formula	theory	remark	result
CHNH* → CH* + NH* on Ru(0001)	harmonic transition-state theory on rev-vdW-DF2	this method missed its lab check on barriers	lg(k_fwd/s⁻¹) at 200 °C 4.7; lg(k_fwd/s⁻¹) at 300 °C 6.2; lg(k_fwd/s⁻¹) at 400 °C 7.3; log10(k_rev/s⁻¹) at 300 °C, per site at unit coverages -2.9
surface reaction (CH3)3CN* + O* ⟶ CH3C(CH2)(CH3)N* + OH* on the Mo(110) slab	harmonic transition-state theory on rev-vdW-DF2	this method missed its lab check on barriers	log10(kf/s⁻¹) at 200 °C, per site at unit coverages -3.4; log10(kf/s⁻¹) at 300 °C, per site at unit coverages -0.7; log10(kf/s⁻¹) at 400 °C, per site at unit coverages 1.2; log10(k_rev/s⁻¹) at 300 °C, per site at unit coverages 7.2